Calculated properties

A Zn atom (bonded to 4 O at 1.89 to 2.02 Å) (the lower in coupling of 2 such) in amorphous In-Ga-Zn oxide (In:Ga:Zn = 2:3:1) (defect-free, quenched sample 6) was studied in LAK on r2SCAN geometries (remark: such values missed their lab check; a learned potential made the glass; the sign means little, as η is near 1), where its ⁶⁷Zn quadrupole coupling constant (C_Q) equals 14.8 MHz.

Within r2SCAN on r2SCAN+rVV10 geometries, hafnium-doped 2H-WSe<sub>2</sub> (P63/mmc) at a doping level of 6.7×10²⁰ atoms/cm³ (4.17% W-site substitution) (bulk layered crystal, periodic array of neutral dopants, at the undoped r2SCAN+rVV10 lattice, no spin-orbit coupling) (remark: the same calculation in HSE06 missed its lab check) is found to have a conductivity effective mass of the undoped host with the same number of holes in the rigid-band model of 0.869 mₑ and an unscreened plasma frequency ħω_p (rigid-band model of the undoped host, same hole density) of 1.46 eV.

Within DFT-PBEsol, the band of the symmetric W-F stretch of F bonded to Ru and W (one mode per cell) at the reacting site after the step WF6 → WF5* + F* on Ru(0001), with a quarter layer of O in hcp hollows (2×2) (1.0 nm² cell) (remark: the product may have lower forms) is found to have a d<sub>avg</sub> of the bonds involved in the stretching mode of 1.964 angstrom.

Within r2SCAN on r2SCAN+rVV10 geometries, reacted ZrCp(NMe2)3 (turned into C11H24N3Zr (with H from the slab, on O)) on hydroxyl-covered anatase TiO<sub>2</sub>(001) with a terminal OH density of 4.7 × 10¹⁴ cm⁻² (coverage 0.78 per nm²) (remark: the real surface's full reconstruction is left out; other products may be lower) is found to have a change in the vacuum energy level from the adsorbate-free to the adsorbate-covered surface of -0.66 eV.

One Cl2 molecule in OSG network (SiCOH) of composition Si<sub>22</sub>C<sub>22</sub>O<sub>33</sub>H<sub>66</sub> with as many CH3 groups as silicon atoms (at one cell's bottleneck, centred 1.33 Å from the nearest atom of the undisturbed glass, closest contact Cl to H 2.53 Å) was studied in r2SCAN on r2SCAN+rVV10 geometries (remark: not checked against measurements; the glass is a bond-switching model; for the intact gas, which may also react with the glass; a lower path may be missing), where its bottleneck energy of the easiest permeation path through the glass, relative to the permeant in vacuum equals 0.87 eV and its activation energy for diffusion, from the most stable site to the top of the easiest path through the glass equals 0.91 eV.

Cl<sub>i</sub> in diamond cubic Si (Fd-3m) (charge +1) was studied in HSE06 (partly with r2SCAN force constants) + T-matrix (remark: not checked against measurements; from a small supercell, whose images affect the defect strongly; rough, as an atom is too loosely held to be harmonic), where its lowest-lying phonon scattering resonance frequency, phase-shift derived, sharp or broad equals 1.4 THz.

interstitial Ga in amorphous Ni<sub>55</sub>W<sub>45</sub> (relaxed from the largest voids, mean over sites) was studied in DFT-r2SCAN (remark: not checked against measurements; a learned potential made the glass), where its solution energy referenced to bulk Ga equals -0.40 eV.

a Si vacancy near the SiO<sub>2</sub>/4H-SiC(1-100) interface (1.9 Å into the 4H-SiC from interface 1, at a site bonded to 4 C) was studied in DFT-r2SCAN (remark: one site in one model; the defect moves or rebonds away from this site; its rebonding leaves an atom further out short of a bond; a broken-symmetry spin state; the same calculation in HSE06 missed its lab check), where its thermodynamic transition level ε(+1/0) relative to the 4H-SiC valence band maximum equals 1.40 eV.

Within optB86b-vdW on r2SCAN geometries, Mg solute in VN (P-6m2) (rich limits set by the pure elements or spontaneous vacancies, ignoring other compounds) (remark: the same calculation in r2SCAN missed its lab check; a structure wasn't relaxed in its final electronic state; this route is in doubt) is found to have an activation energy for V-vacancy-mediated diffusion at equilibrium under V-rich conditions, referenced to the most stable site of 6.69 eV and an equilibrium activation energy for diffusion by the V vacancy mechanism, relative to its most stable site (N-rich limit) of 3.95 eV.

Mn<sub>Nb</sub> in Nb<sub>2</sub>N (P-31m) was studied in DFT-r2SCAN (remark: not checked against measurements), where its solution energy of Mn relative to bulk Mn and bulk Nb equals 1.30 eV.

Within RPBE on r2SCAN geometries, Cd migration by the vacancy mechanism in WC (P-6m2) (on W's site, paired with a vacancy of W) (remark: not checked against measurements) is found to have a solute–vacancy binding energy (positive = attractive) of 1.02 eV.

Within DD-PBE0 on HSE06 geometries, the Ti<sub>Hf</sub>-H<sub>i</sub> associate in o-HfO<sub>2</sub> (Pca2<sub>1</sub>) (charge -3, spin 1, about C1 symmetry, nucleus: Hf with 7 O at 2.06 to 2.23 Å, 3.37 Å from the atom with the most spin) (remark: the electron may be partly the host's own) is found to have a Voronoi spin population of the atom of 0.009 electrons.

Within binary-encounter-Bethe (BEB) theory on G0W0 levels//ωB97X-D3(BJ), gaseous SiF3(OiPr) (name: trifluoro(isopropoxy)silane) (remark: not checked against measurements) is found to have an electron-impact TICS at 100 eV of 15.0 Å², an electron-impact TICS at 200 eV of 12.8 Å², an electron-impact TICS at 500 eV of 8.01 Å² and an electron-impact TICS at 1000 eV of 4.99 Å².

Within PBEsol on r2SCAN+rVV10 geometries, an unsupported 6-cation-layer (001) slab cleaved from ferroelectric o-Hf<sub>0.5</sub>Zr<sub>0.5</sub>O<sub>2</sub> (Pca21) (polar axis c, Hf and Zr in alternate planes, 1×2 cell, with 2 × (OH⁻ added on the positive face and H⁺ added on the negative face), doped with 1 Mg for Hf and 1 O vacancy per 53 Å² cell, dopants in the outermost cation layer at the polarization's positive face) (remark: the same calculation in r2SCAN+rVV10 missed its lab check; the doped film is only metastable with the dopants in the middle; includes a rearrangement of a face with the dopants in the middle) is found to have a segregation energy relative to the film midplane, with E<sub>seg</sub> < 0 meaning segregation is favourable of -0.569 eV per Mg.

Within harmonic transition-state theory on RPBE//rev-vdW-DF2, the reaction Si2H6* → SiH3SiH2* + H* on Si-terminated TaSi2(10-12) precovered with 9.2 Cl per nm² (1.53 nm² cell) (remark: the surface itself rearranges; the layer rearranges into a lower form than its reference; it may split as it lands; the layer has a lower arrangement that the search missed; counts from the reactant's rearranged layer; the top may be too high, as its layer is in a higher form than the reactant's; may include a further rebuilding of the surface; the layer is metastable; no saddle was found on the path; the reactant is unbound in this method, so this means little) is found to have a log10 of the rate constant of the forward reaction in s⁻¹ at 200 °C of -15.8, a log10 of the rate constant of the forward reaction in s⁻¹ at 300 °C of -11.2 and a log10 of the rate constant of the forward reaction in s⁻¹ at 400 °C of -8.0.

Within DFT-HSE06, interstitial H in amorphous In-Ga-Zn oxide (In:Ga:Zn = 1:1:2) (162-atom sample no. 1, Fermi level at the conduction band minimum, against ½H2) (remark: a learned potential made the glass; the activation energy is too high, to judge by measurements) is found to have a formation energy of the most stable site plus percolation barrier for migration, charge +1 of 0.25 eV.

The reaction P-O + HBr → P-Br + H-O of one molecule with one P-O bond in phosphosilicate glass (PSG) with P:Si = 1:8 (Si<sub>32</sub>P<sub>4</sub>O<sub>74</sub> model) (at one 1.56 Å bond picked as typical, with the attacked P bonded to 4 O, and the leaving O to 1 P and 1 Si at an angle of 127° to the bond, with the molecule beside it, before it reacts) was studied in r2SCAN+rVV10 (remark: the glass is a bond-switching model), where its distance between the attacked P and the leaving O equals 1.56 angstrom, its internuclear distance r between the attacked phosphorus and the bromine of the attacking molecule equals 5.83 angstrom, its interatomic distance between the reacting molecule's Br and the migrating H equals 1.42 angstrom and its internuclear distance r from the migrating H to the leaving-group O equals 6.08 angstrom.

ZrF<sub>4</sub> + SiH(CH<sub>3</sub>)<sub>3</sub> → ZrHF<sub>3</sub> + SiF(CH<sub>3</sub>)<sub>3</sub> (gas-phase ligand exchange) was studied in CCSD(T)//ωB97X-D3(BJ) (remark: not checked against measurements), where its 298 K reaction enthalpy equals 66.6 kJ mol⁻¹.

Within r2SCAN with HSE06 band edges, La<sub>Zn</sub> in MgZn<sub>7</sub>Se<sub>8</sub> (F-43m) (an ordered alloy, on the 4b site with 4 Se neighbours at a mean 2.47 Å, with the pure elements as reservoirs) (remark: not converged with the cell's size; not checked against measurements) is found to have a defect formation energy E^f for a mid-gap Fermi level of -1.88 eV and a defect charge state q (E<sub>F</sub> at midgap) of 1 e.

Within harmonic transition-state theory on RPBE//rev-vdW-DF2, the reaction Mo(CH2CHCH2)Cp(CO)2* → MoCp(CO)2* + CH2CHCH2* on Mo(321) precovered with 10.8 H per nm² (1.67 nm² cell) (remark: an adsorbate's ring lies on the surface, and has nearly left its metal; may be too fast, as any rise to the separated fragments isn't counted; the reactant is unbound in this method, so this means little) is found to have a log10 of the rate constant of the forward reaction in s⁻¹ at 200 °C of 13.0, a log10 of the rate constant of the forward reaction in s⁻¹ at 300 °C of 13.1 and a log10 of the rate constant of the forward reaction in s⁻¹ at 400 °C of 13.1.

O-site C with added H close to the a-Al<sub>2</sub>O<sub>3</sub>/a-InGaZnO<sub>4</sub> interface (6.3 Å into the amorphous InGaZnO4 from interface 2) was studied in DFT-r2SCAN (remark: one site in one model; the passivant doesn't stay bonded at the defect; the defect moves or rebonds away from this site; its depth differs with its charge; this method missed its lab check), where its O-H bond length, charge state +7 equals 0.967 angstrom, its harmonic O–H stretching wavenumber in charge state +7 equals 3717 cm⁻¹, its anharmonic ν̃(O–H) stretch, charge state +7 equals 3534 cm⁻¹, its harmonic ν(O-D) at q = +7 equals 2706 cm⁻¹ and its anharmonic ν(O-D), q = +7 equals 2608 cm⁻¹.

Within ωB97M-V/SMD//B3LYP-D4, the aqueous cleavage of the Si-O bond of Si(OH)2F-OH by H3PO4 with H3O⁺ (3 further explicit waters, etchant at 1 mol/L, its parts already together, associative path) (remark: this method missed its lab check) is found to have a ΔE<sub>el</sub>(separated reactants → reactant complex) of -56.4 kJ mol⁻¹, an electronic energy of the Si–O bond-forming first transition state with respect to the separated reactants of -34.0 kJ mol⁻¹, an electronic energy ΔE of the first intermediate (an adduct) with the separated reactants as zero of -50.6 kJ mol⁻¹, a TS2 electronic energy (H transfer, vs. free reactants) of -28.0 kJ mol⁻¹, an electronic energy change on forming the second intermediate (an adduct) from the isolated reactants of -35.8 kJ mol⁻¹ and a third-intermediate (adduct) electronic energy relative to the reactants at infinite separation of -37.3 kJ mol⁻¹.

Within DFT-r2SCAN, an O atom (bonded to 2 Ga and 2 Zn; 3.24 Å from the defect) at interstitial H (charge +1; as a hydroxyl; nearest metals Zn at 2.3 Å, Ga at 2.4 Å, Zn at 2.8 Å, Ga at 3.0 Å and Ga at 3.1 Å) in amorphous gallium-zinc oxide (2:1 Ga:Zn) (remark: such values missed their lab check; a learned potential made the glass) is found to have a nuclear quadrupole coupling constant C_Q of ¹⁷O of 2.71 MHz and an electric field gradient asymmetry parameter of 0.66.

pyridine adsorbed on bare tetragonal SrTiO3(001), TiO2-ended (coverage 0.83 per nm², intact) was studied in r2SCAN+rVV10 (remark: the real surface's reconstruction is left out), where its Bader charge on the adsorbate (net, positive for electron loss) equals 0.08 e and its adsorbate-induced shift of the vacuum level equals -1.15 eV.

A surface Cu atom (bonded to O; 2.9 Å below the adsorbate-free surface's top heavy atom; one of 3 alike) beside reacted AlMe2(OiPr) (split into C4H10AlO (on Cu and O) and CH3 (on O)) on pristine Cu<sub>2</sub>O (111) facet (coverage 0.81 per nm²) was studied in HSE06 ΔSCF on r2SCAN+rVV10 geometries (remark: its lab check passed, but had no case like this; another termination may be more stable; the surface is metastable, as it has a lower form; includes a rearrangement of the slab; its calibration, in a metal, may not carry over; other products may be lower; less sure for a transition metal in a compound), where its BE(Cu 2p3/2) relative to E<sub>vac</sub> of the surface prior to adsorption (single-line experimental calibration) equals 937.69 eV.

Within DFT-r2SCAN, the Cd<sub>Ga</sub>-Mn<sub>Ga</sub> associate in wurtzite GaN (in its lowest form at each charge) (remark: not checked against measurements) is found to have a lowest principal value of the defect elastic dipole, q = -1, Fermi energy at the valence-band maximum (expansion positive) of 8.0 eV, a median eigenvalue of P<sub>ij</sub> for q = -1 and E<sub>F</sub> = E<sub>v</sub> (positive = lattice expansion) of 12.9 eV and a largest principal value of the elastic dipole tensor in charge state -1 with the Fermi level at the VBM (positive for lattice expansion) of 13.9 eV.

Within TASK, near-interfacial oxygen vacancy in the Al<sub>2</sub>O<sub>3</sub>/GaN(0001) system (1.1 Å into the amorphous Al2O3 from interface 2, the N face, (000-1), of GaN against Al2O3) (remark: one site in one model; one charge is only metastable; the defect moves or rebonds away from this site; a lower structure may be missing; the same calculation in HSE06 missed its lab check) is found to have a +2/+1 trap level above the GaN valence band edge of 4.71 eV.

Within HSE06 ΔSCF on r2SCAN geometries, an In atom (neighbours O at 2.11, 2.14, 2.22, 2.25, 2.28 and 2.29 Å; nearest metal Ga at 3.14 Å; 2.23 Å from the defect) at an O vacancy (charge +2; the missing O was bonded to 2 In and 1 Ga; nearest metals In at 2.2 Å, In at 2.2 Å, Ga at 2.9 Å, In at 3.1 Å and Ga at 3.2 Å) in amorphous indium-gallium oxide (2:1 In:Ga) (remark: not checked against measurements; a learned potential made the glass; without the cell's charged background, about 0.2 eV higher per unit of positive charge) is found to have an In 3d core-level shift (CLS) from the mean In binding energy in the pristine film of 0.23 eV.

Within CCSD(T)//ωB97X-D3(BJ), the protonolysis reaction Rh(OH)<sub>2</sub>F<sub>4</sub>(g) + H<sub>2</sub>O(g) → Rh(OH)<sub>3</sub>F<sub>3</sub>(g) + HF(g) (remark: the same calculation in ωB97M-V missed its lab check on activation energies; a large T1 diagnostic; its basis overbinds saddles with such heavy atoms, so the barrier is probably too low) is found to have an enthalpy change from separated reactants to the quartet-path TS at 298 K of 65.4 kJ mol⁻¹.

Within RPBE on rescaled r2SCAN geometries, a freestanding 1.75 nm (112) film of NbP (I4<sub>1</sub>md) (16 atomic layers, unlike faces with the top one Nb-terminated) (remark: this method missed its lab check on elements' work functions) is found to have a mean work function φ (upper and lower surfaces) of 3.92 eV.

Within HSE06 (relaxed in HSE06), H at an interstitial site in amorphous In-Sn oxide (In:Sn = 5:1 at. ratio) (155-atom sample no. 5, Fermi level at the conduction band minimum, against ½H2) (remark: a learned potential made the glass; not checked against measurements) is found to have a site-minimum formation energy, charge +1 of -1.64 eV, a ΔE<sub>f</sub>(q = -1) at the lowest-energy site, with q = -1 limited to the hydride of 1.53 eV and a lowest formation energy over all sites for a hydroxyl next to two trapped electrons at charge -1 of 0.80 eV.

An In atom (bonded to 5 O at 2.05 to 2.21 Å; 1.8 Å from the defect's centre; 1.4 Å into the amorphous InGaZnO4 from the interface) at a Ga vacancy with added H (charge -2; 1.1 Å into the amorphous InGaZnO4 from the interface) in a stack of amorphous SiO<sub>2</sub> on an amorphous InGaZnO<sub>4</sub> substrate (structural model 2) was studied in r2SCAN ΔSCF on HSE06 geometries (remark: atoms' shifts narrowly missed their lab check; one small model of the interface; includes a wider rearrangement of the stack; atoms move off their sites), where its In 3d CLS vs. mean BE inside defect-free a-InGaZnO<sub>4</sub> equals -0.39 eV.